Computed values

[PBEsol ΔSCF on r2SCAN+rVV10 geometries] (101) face of alpha-cristobalite SiO₂ carrying 4.9 hydroxyls per square nanometre as single silanols, surface O atom (bonded to Si, and to Sn of the adsorbate; 0.4 Å below the adsorbate-free surface's top heavy atom) beside the adsorbed product of the step O-Sn(NMe2)3* + H → O-Sn(NMe2)2(NMeCH2)* + H2 (earlier: Sn(NMe2)4 binds at O-H and loses NMe2 as HNMe2), coverage 0.61 per nm² (remark: its lab check passed, but had no case like this; the product may have lower forms): O 1s BE (vs. E_vac of the adsorbate-free surface, one-point calibration to experiment) = 537.01 eV, binding energy offset of the oxygen 1s photoemission peak from the substrate's own peak = -0.93 eV
[r2SCAN+rVV10//rev-vdW-DF2] dissociation of adsorbed SiH into adsorbed H and Si on Ru(10-11) (remark: not checked against measurements): reaction energy for separately adsorbed reactants and products = -0.42 eV
[PBEsol (partly with r2SCAN force constants) + T-matrix and Boltzmann transport] corundum-type Ga₂O₃, Mo incorporated on the Ga sublattice, charge +3, no free-carrier scattering, 1e20 defects/cm³, averaged over directions (remark: the same calculation in r2SCAN missed its lab check on dopants that give free carriers; the defect's scattering is probably a little low; the change in the bonds probably reaches beyond the atoms calculated): κph at T = 200 K = 19.0 W/(m K), κph at T = 400 K = 9.40 W/(m K), κph at T = 600 K = 6.44 W/(m K)
[rev-vdW-DF2] single Rh adatom on the bare Ti termination of TiN(111) (remark: the program warned about an electronic state): shortest adatom–Ti bond length at the saddle point of the hop with the lowest activation energy = 2.34 angstrom, adatom z coordinate at the saddle point of the easiest hop, with the clean surface's topmost atom at z = 0 = 1.82 angstrom, Bader charge at the saddle point of the lowest-barrier hop = -1.09 e, absolute value of the Hirshfeld-projected spin moment on the adatom, easiest-hop TS = 0.04 μB
[DFT-HSE06] monoclinic HfO₂, complex of N in an interstitial position and H in an interstitial position, net spin 1 μB at charge +3 and 0 μB at charge +2, in a metastable form at charge +2 (remark: the pair isn't bound at some charges): (+3/+2) defect level above the top of the valence band = 1.83 eV, (+3/+2) defect level below the bottom of the conduction band = 3.89 eV
[ωB97M-V//PBE0-D3(BJ)] gas-phase reaction [Y(nPr)3]2 → 2 Y(nPr)3 (remark: not checked against measurements): 298 K dissociation enthalpy = 197.8 kJ/mol, Gibbs free energy of reaction at 298 K and 1 bar = 147 kJ/mol, Gibbs free energy of reaction at 500 K and 1 bar = 107 kJ/mol, Gibbs free energy of reaction at 700 K and 1 bar = 67 kJ/mol
[PBE0-D3(BJ)/SMD//B3LYP-D4 with no outer waters] the aqueous equilibrium [MoO2(OH)2(H2O)] + H3PO4 ⇌ [MoO2(H2PO4)(OH)(H2O)2], ligand, in any protonation state: phosphate (remark: not checked against measurements, and ωB97M-V/SMD's mean absolute error on binding constants is 8.1 log units): log Keq at 25 °C = 0.7
[optB88-vdW//rev-vdW-DF2] an adlayer of CO on Rh(211), 1.07 nm² cell: average chemisorption or physisorption energy per adsorbate at 0.9 per nm², negative if bound = -2.11 eV, average chemisorption or physisorption energy per adsorbate at 5.6 per nm², negative if bound = -2.08 eV, average chemisorption or physisorption energy per adsorbate at 7.5 per nm², negative if bound = -2.03 eV, average chemisorption or physisorption energy per adsorbate at 9.4 per nm², negative if bound = -1.97 eV, average chemisorption or physisorption energy per adsorbate at 11.2 per nm², negative if bound = -1.87 eV, average chemisorption or physisorption energy per adsorbate at 13.1 per nm², negative if bound = -1.69 eV
[PBEsol ΔSCF on r2SCAN+rVV10 geometries] bare (100)-oriented silicon surface with asymmetric dimers in a primitive (2×2) pattern, Al atom (in AlCl2; bonded to 2 Cl, and to Si of the surface) of reacted AlMeCl2 (split into AlCl2 (on Si) and CH3 (on Si)), coverage 0.85 per nm² (remark: not checked against measurements; other products may be lower): core-level Al 2p3/2 binding-energy shift (relative to Al bonded to C and 2 Cl in gaseous AlMeCl2) = -1.89 eV
[ωB97M-V//ωB97X-D3(BJ)] gaseous Ga(MeCp)Me2, name: dimethyl(methylcyclopentadienyl)gallium: change in cation energy upon geometry optimization from the neutral structure = -0.60 eV
[DD-RSH-CAM] AlIn₃As₄ (P-43m), Ti in an interstitial position, an ordered alloy (remark: a lower state may be missing; spin-orbit coupling matters here, and is left out; less sure for a partly filled d or f shell; this method missed its lab check): (+3/+2) defect level above the top of the valence band = 0.35 eV, (+3/+2) defect level below the bottom of the conduction band = 0.80 eV, (+2/+1) defect level above the top of the valence band = 0.96 eV, (+2/+1) defect level below the bottom of the conduction band = 0.19 eV
[BEEF-vdW on rescaled rev-vdW-DF2 geometries] substitutional Ga at the Sc site 0.2 Å below the Al/Sc-terminated Al₃Sc(111) surface (remark: the same calculation in rev-vdW-DF2 missed its lab check on pure metals): ΔE_sub (Ga from GaH₃(g) − 3/2 H₂(g), Sc to Sc(s)) = 0.26 eV, ΔE_seg (this site minus the equivalent site at 4.9 Å depth) = -1.14 eV